Computed values

Mg3SbBi (P3m1), -1.6% biaxial strain in the (0001) plane | PBEsol | strain normal to the (0001) plane: 0.946 %
ordered Sn0.25Si0.25Ge0.5O2 (C2/m), C2/m ordering, 33% unlike pairs | rigid-ion Morse (force field) | volume: 9.8 Å³ per atom